Simulation summary

zirconium cobalt phosphide Zr2Co12P7 (P-6) | r2SCAN | formation energy per atom: -0.73 eV/atom
hafnium tantalum carbide HfTaC2 (R-3m) | the Boltzmann equation for a metal (r2SCAN, scaled by Ziman's formula, with PBEsol's spin-orbit correction) | phonon-limited resistivity at 77 K from the Ziman formula (r2SCAN, including any spin-orbit correction): 2.12 micro-ohm cm
Sc2ZnSe4 spinel, (1 0 0) facet | r2SCAN | surface energy σ: 0.57 J m⁻²
hafnium gallium germanide HfGaGe (Cmcm) | r2SCAN | net transport spin polarization along the majority-spin direction: 0.00 % | min. plasma freq. over all directions: 4.12 eV | free-carrier plasma frequency along the direction where it is highest: 5.71 eV | bulk resistivity times mean free path, ρ_0λ: 14.0 10⁻¹⁶ Ω m² | ρ × λ (best axis): 11.2 10⁻¹⁶ Ω m² | (ρλ)_max (worst axis): 20.0 10⁻¹⁶ Ω m²
Rb2TeO4 (P21/c) | G0W0@r2SCAN | computed smallest vertical QP gap minus fundamental QP gap (G₀W₀ without e–h interaction): 0.00 eV
cubic spinel Zn2GeO4 (Fd-3m) | DD-r2SCANH with spin-orbit coupling | difference between the lowest direct and fundamental band gaps (E_dir − E_g) in DD-r2SCANH: 0.00 eV
NiRu3Ga4 intermetallic (Pmmm) | r2SCAN+rVV10 | density: 10.21 g/cm³ | energy relative to the most stable decomposition products: 3 meV/atom | E_coh per atom: 5.04 eV/atom | electronic DOS g(E_F): 0.34 per eV per atom
ScNi2In2 (P-3m1) | r2SCAN | B_0: 108 GPa
iron cobalt boride FeCo2B (Pnma) | r2SCAN | maximum local moment m_max: 2.79 μ_B | saturation magnetisation μ_0M_s: 1.70 T | Fermi-level spin polarization magnitude: 55 %
ZnGaPS (R3m), (01-15) surface | r2SCAN (remark: may be polar) | surface energy σ: 1.00 J m⁻²
Tl5NdS4 (C2/m) | HSEsol (remark: 4f levels left out) | computed direct band gap: 1.82 eV | computed band gap with SOC: 0.88 eV
ZnAg2SiTe4 (I-4) | HSE06 | computed band gap E_g: 1.53 eV
SnCdP2 chalcopyrite | TASK | excess of the minimum direct energy gap over E_g (DFT, TASK functional): 0.00 eV
hafnium tin oxide HfSnO4 (Cmmm) | HSE06+D3 | computed direct band gap: 4.28 eV | density: 8.24 g/cm³ | energy relative to the most stable decomposition products: 35 meV/atom
calcium scandium manganese silicide Ca2ScMn6Si6 (I4/mmm) | r2SCAN, from the optical spectrum | free-carrier plasma frequency ω_p: 1.75 eV
LiTiGa6 (P4/mmm), (111) surface | r2SCAN | E_vac − E_F: 4.13 eV
sodium copper phosphide Na2CuP (Cmcm) | r2SCAN, of the electrons alone, at long wavelengths | birefringence Δn: 1.147 | index of refraction: 2.982
Ti5Si3N (P63/mcm) | r2SCAN | net transport spin polarization along the majority-spin direction: 0.00 % | min. plasma freq. over all directions: 2.28 eV | free-carrier plasma frequency along the direction where it is highest: 3.07 eV | bulk resistivity times mean free path, ρ_0λ: 22.2 10⁻¹⁶ Ω m² | ρ × λ (best axis): 15.9 10⁻¹⁶ Ω m² | (ρλ)_max (worst axis): 27.6 10⁻¹⁶ Ω m²
Sc4CoAl (F-43m) | revTPSS | formation energy per atom: -0.31 eV/atom
Ni3Zn (I4/mmm) | r2SCAN | maximum local moment m_max: 0.73 μ_B | saturation magnetisation μ_0M_s: 0.41 T | Fermi-level spin polarization magnitude: 61 % | magnetic energy difference ΔE = E_other − E_FM (lowest-energy other order): 34 meV per magnetic atom
magnesium silicide Mg2Si (Fm-3m) | Boltzmann equation in the hybrid HSE06 | coherence fraction κ_C/κ_L at 300 K (HSE06, BTE): 1.22 % | κ_L anisotropy (max/min) at 300 K from the HSE06 phonon BTE: 1.00 | smallest eigenvalue of κ_lat (HSE06, phonon BTE, T = 300 K): 11.63 W m⁻¹ K⁻¹ | HSE06-BTE average phonon linewidth normalized by frequency at 300 K: 1.54 % | κ_l,avg (HSE06, T = 300 K): 11.63 W m⁻¹ K⁻¹ [experiment: thermal conductivity = 7.9 W/(m K) (antifluorite, lattice part)]
ZnLi2GeO4 (Pc) | Boltzmann equation in r2SCAN | off-diagonal share of the lattice thermal conductivity at 300 K from r2SCAN Boltzmann transport: 2.00 % | κ_ph anisotropy ratio (max/min, 300 K, r2SCAN-BTE): 1.23 | worst-direction phonon thermal conductivity k_ph at 300 K (Boltzmann transport, r2SCAN): 12.38 W m⁻¹ K⁻¹ | mean relative phonon linewidth at 300 K (BTE, r2SCAN): 1.10 % | lattice thermal conductivity (κ_xx + κ_yy + κ_zz)/3 at 300 K in r2SCAN: 13.6 W m⁻¹ K⁻¹
Er2GaTe (Cmcm) | r2SCAN | atomic volume: 25.5 Å^3/atom
calcium cobalt phosphide Ca2Co12P7 (P-6), (11-21) facet | r2SCAN | surface energy σ: 1.83 J m⁻²